According to HSE06 on r²SCAN geometries, an O atom (bonded to 1 In and 3 Zn; 2.48 Å from the defect) at an O vacancy (charge +2; the missing O was bonded to 2 In and 1 Zn; nearest metals Zn at 2.0 Å, In at 2.5 Å, In at 2.6 Å, Zn at 2.8 Å and Zn at 3.0 Å) in amorphous InGaZnO4 quenched at 270 K/ps (remark: such values missed their lab check; a learned potential made the glass; includes a lasting rearrangement of the glass; the sign means little, as η is near 1) has an electric quadrupole coupling constant C_Q of the O-17 nucleus of -2.97 MHz.